First-principles data

[ωB97M-V/SMD//B3LYP-D4] seventh intermediate in the aqueous cleavage of the Si-N bond of SiF2-NH in the ring SiF2NH(SiH2NH)3 (a cluster model of silicon nitride) by water (helped by H3PO4), 3 further explicit waters, etchant at 1 mol/L, associative path; at this point: adduct: Wiberg bond index of the Si–N bond to the leaving group = 0.58, IAO partial charge of the central Si = 1.93 e, IAO atomic charge on the departing N atom = -0.98 e, Wiberg bond index of the newly formed Si–O bond = 0.80
[ωB97M-V/SMD//B3LYP-D4] the first intermediate in the aqueous cleavage of the Si-N bond of Si(NHSiH3)F2-NHSiH3 (a cluster model of silicon nitride) by OH⁻ with N(CH3)4⁺, 3 further explicit waters, etchant at 1 mol/L, its parts already together, associative path; at this point: adduct: Wiberg bond index of the Si–N bond to the leaving group = 0.70, IAO partial charge of the central Si = 1.85 e, IAO atomic charge on the departing N atom = -1.17 e, Wiberg bond index of the newly formed Si–O bond = 0.67
[ωB97M-V/SMD//B3LYP-D4] second intermediate in the aqueous cleavage of the Si-N bond of Si(NHSiH3)(OH)2-NHSiH3 (a cluster model of silicon nitride) by two HF, 3 further explicit waters, etchant at 1 mol/L, its parts already together, associative path; at this point: adduct: Wiberg bond index of the Si–N bond to the leaving group = 0.43, IAO partial charge of the central Si = 1.85 e, IAO atomic charge on the departing N atom = -0.94 e, Wiberg bond index of the newly formed Si–F bond = 0.49
[ωB97M-V/SMD//B3LYP-D4] the first transition state in the aqueous cleavage of the Si-N bond of Si(CH2SiH3)(OH)2-NHSiH3 (a cluster model of SiCN) by water (helped by NH3), 3 further explicit waters, etchant at 1 mol/L, associative path; at this point: Si-O forms and H transfer: Wiberg bond index of the Si–N bond to the leaving group = 0.74, IAO partial charge of the central Si = 1.72 e, IAO atomic charge on the departing N atom = -1.16 e, bond order (Wiberg) of the nascent Si–O bond = 0.36
[ωB97M-V/SMD//B3LYP-D4] fourth intermediate in the aqueous cleavage of the Si-N bond of Si(NH2)2F-N(SiH3)2 (a cluster model of silicon nitride) by HO2⁻ (keeping its O-O bond), 3 further explicit waters, etchant at 1 mol/L, associative path; at this point: adduct: Wiberg bond index of the Si–N bond to the leaving group = 0.58, IAO partial charge of the central Si = 1.75 e, IAO atomic charge on the departing N atom = -1.31 e
[ωB97M-V/SMD//B3LYP-D4] seventh transition state in the aqueous cleavage of the Si-N bond of Si(OSiH3)2(NH2)-NHSiH3 (a cluster model of silicon oxynitride) by HF with H3PO4, 3 further explicit waters, etchant at 1 mol/L, its parts already together, associative path; at this point: Si-N breaks: Wiberg bond index of the Si–N bond to the leaving group = 0.09, IAO partial charge of the central Si = 1.87 e, IAO atomic charge on the departing N atom = -1.00 e
[ωB97M-V/SMD//B3LYP-D4] fifth intermediate in the aqueous cleavage of the Si-N bond of Si(NH2)2(OH)-NHSiH3 (a cluster model of silicon nitride) by acid hydrolysis with H3O⁺, 4 further explicit waters, etchant at 1 mol/L, associative path; at this point: adduct: Wiberg bond index of the Si–N bond to the leaving group = 0.42, IAO partial charge of the central Si = 1.77 e, IAO atomic charge on the departing N atom = -0.92 e
[ωB97M-V/SMD//B3LYP-D4] the first intermediate in the aqueous cleavage of the Si-N bond of Si(OH)3-NHSi(OH)3 (a cluster model of silicon nitride) by F⁻ with NH4⁺, 3 further explicit waters, etchant at 1 mol/L, its parts already together, associative path; at this point: adduct: Wiberg bond index of the Si–N bond to the leaving group = 0.72, IAO partial charge of the central Si = 1.86 e, IAO atomic charge on the departing N atom = -1.21 e, Wiberg bond index of the newly formed Si–F bond = 0.43